Calculations on NaRbSeO4 (I-4) with GGA-PBEsol yield a formation energy of -1.41 eV per atom. Calculations on orthorhombic Zr7TiC2N2 (#44) with LDA (remark: doubtful: it includes the strain energy of another functional's geometry) yield a formation energy of -1.06 eV per atom. Calculations on tetragonal Sc2InGa2N5 (#107) with r²SCAN yield a formation energy of -0.84 eV per atom. Calculations on monoclinic SrZnSO5 (#15) with r2SCAN+D3(BJ)-ATM yield a formation energy of -1.64 eV per atom. With HSE, we obtain for cubic ordered Cs0.75K0.25H (#221) a formation energy of -0.17 eV per atom. Calculations on hexagonal Ta5Zn (#189) with PET-MAD-S 1.6 (machine-learned potential) yield a formation energy of 0.23 eV per atom. With SevenNet-0 (machine-learned potential), we obtain for monoclinic Ba2La2Ag2SeS5 (#8) a formation energy of -1.65 eV per atom. With GGA-PBEsol, we obtain for triclinic MgGaAlSe3Te (#1) a formation energy of -0.75 eV per atom. With r2SCAN+SOC, we obtain for monoclinic Mg2ZnCdTe4 (#6) a formation energy of -0.79 eV per atom. Calculations on monoclinic AlInGa2N2As2 (#6) with r²SCAN yield a formation energy of -0.39 eV per atom. With LDA, we obtain for orthorhombic Sc2Se2Te (#71) a formation energy of -1.56 eV per atom. Calculations on monoclinic V5Mo (#12) with HSE (remark: doubtful: it relaxed to a cell whose proportions differ from the given one's by over 8%) yield a formation energy of -0.07 eV per atom.